DFT results

With r2SCAN+rVV10 with HSE06 band edges, we obtain for Fm-3m NbN(100) on Pnma PbCl2(001), fit 3 (remark: this method failed a lab check: a barrier's change between two metals on one substrate) an electron barrier of 0.586 eV and a hole barrier of 3.67 eV.